{"compound": "LiBaBi", "space_group": "P-6m2", "method": "GW (G0W0 from LDA)", "calculated energy band gap [eV]": 0.7}
{"compound": "ordered MgSe0.5Te0.5", "space_group": "Pmn2_1", "method": "vdW-DF-cx", "calculated energy band gap [eV]": 2.0}
{"compound": "Ti3AlC2 MAX phase", "system": "-1.5% [0001] uniaxial strain", "method": "r2SCAN", "calculated energy band gap [eV]": 0.0, "lab value": "unstrained Ti3AlC2 (MAX phase, P63/mmc): band gap = 0 eV (a metal, no gap)"}
{"compound": "ordered In0.75Ga0.25N", "space_group": "P3m1", "system": "biaxially strained by +1.5% in the (0001) plane", "method": "HSE06", "calculated energy band gap [eV]": 1.0}